DFT results

Compound; Symmetry; System; Functional; Remark; Result; experimental value
Co2TaSi2; I4/mmm; -; WC; -; average volume per atom 12.5 Å³/atom; -
Co3CuO; Pm-3m; -; r2SCAN meta-GGA; -; "elastic stiffness coefficient c44 62.83 GPa; largest single-site spin moment (m_max) 1.480 Bohr magnetons; Poisson's ratio from the Hill-averaged bulk and shear moduli 0.305; longitudinal acoustic velocity (polycrystalline average) 5.963 km s⁻¹; shear sound speed (polycrystalline) 3.158 km s⁻¹; elastic Debye temperature θD 479.5 K"; -
Hf2TiRu; P4/mmm; +0.75% (001) biaxial strain; TPSS; -; average volume per atom 18.2 Å³/atom; -
Y2Ni3; Cmce; -; HSE06 hybrid DFT; -; average volume per atom 17.3 Å³/atom; -
rhombohedral bismuth; R-3m; +1.5% uniaxial deformation along [11-20], cell otherwise fixed; HSE06 hybrid DFT; doubtful: the k-mesh, or the interpolation on it, may be too coarse; near-Fermi-level density of states (DOS, window half-width ≈ 0.2 eV) 0.048 states/eV per atom; -
Mn2Pd4SiGe; Amm2; collinear AFM, moments changing sign from one (010) plane to the next; r2SCAN meta-GGA; doubtful: it includes the strain energy of another functional's geometry; energy relative to the FM-initialized state 14.93 meV per Mn atom; -
Mg2PbHg2Te5; R3m; -; PET-MAD-S 1.6 (machine-learned potential); -; ΔEf -0.57 eV/atom; -
Hf5MoC4N2; C2/m; -; PET-OMat-S (machine-learned potential); -; bulk modulus K 252 GPa; -
MgScInSiO6; R3; lattice fixed to that of MgAlInSiO6; DFT (PBEsol); doubtful; harmonic average of the effective mass of holes over crystal directions 3.057 m₀; -
CdMn3Se2Te2; R3m; pressure: 1 GPa; DFT (PBEsol); not the ground state; ΔV/V0 -2.478 %; -
chloranil (C6Cl4O2); -; pressure: 3 GPa; r2SCAN+D3(BJ); -; "first-shell C bond distance (max.) 1.478 Å; ΔV/V0 -13.33 %"; -
Ca2MgCo2; Immm; -; PET-OMat-S (machine-learned potential); -; ΔEf 0.14 eV/atom; -
dinitrogen monoxide; Pnma; strained +3.38% in shear between [001] and [100]; HSE06+D3; doubtful; harmonic average of the effective mass of holes over crystal directions 3.413 m₀; -
potassium niobium oxide; Pm-3m; +0.5% [001] uniaxial strain; HSE06 hybrid DFT; -; "calculated density 4.725 g/cm³; mean nearest-neighbour distance 2.155 Å; shortest bond length from O to its first coordination sphere 1.988 Å; first-shell O bond distance (max.) 2.000 Å; ⟨ε⊥⟩ -0.080 %"; unstrained KNbO3 (cubic perovskite, Pm-3m): density 4.634 g/cm³ (calculated from crystal structure)
Hf2PtNiSi4; Pm; ε_biax = +1.5% in the (001) plane, all other strains zero; r2SCAN meta-GGA; -; "mean nearest-neighbour distance 2.522 Å; shortest bond length from Hf to its first coordination sphere 2.705 Å; first-shell Hf bond distance (max.) 3.572 Å"; -
MgBeZn2Se4; Ama2; -; DFT (PBEsol); -; electron effective mass 0.14 m₀; -
Fe4IrNiGe2; P-4m2; -; MACE-MPA-0 (machine-learned potential); doubtful: it relaxed to a cell whose proportions differ from the given one's by over 8%; average volume per atom 12.6 Å³/atom; -
Pd5TlSb; P4/mmm; -; r2SCAN meta-GGA; -; near-Fermi-level density of states (DOS, window half-width ≈ 0.2 eV) 0.186 states/eV per atom; -
PbWF6; I4/m; -; r2SCAN meta-GGA; -; average volume per atom 20.4 Å³/atom; -
Mo4GeC2P; P-6m2; -; PET-OMat-S (machine-learned potential); -; "elastic stiffness coefficient c44 120.4 GPa; Poisson's ratio from the Hill-averaged bulk and shear moduli 0.309; longitudinal acoustic velocity (polycrystalline average) 6.364 km s⁻¹; shear sound speed (polycrystalline) 3.345 km s⁻¹; elastic Debye temperature θD 473.3 K"; -
VS2H; R3m; -; r2SCAN+D3(BJ); -; "harmonic average of the effective mass of holes over crystal directions 2.375 m₀; G_VRH 37.46 GPa; modulus of elasticity (Hill average) 93.13 GPa; elastic stiffness coefficient c11 232.7 GPa; elastic stiffness coefficient c12 73.59 GPa"; -
Ag2CoSiTe4; I-42m; +1.6% biaxial strain in the (001) plane; PET-OMat-S (machine-learned potential); -; average volume per atom 29.9 Å³/atom; -
Au3VSSe3; R3m; -; HSE12s; -; average volume per atom 27.3 Å³/atom; -
nickel monoaluminide; R-3m; -; DFT-LDA; -; computed bandgap energy 0.00 eV; NiAl (CsCl structure, Pm-3m): band gap 0 eV (metallic, no gap)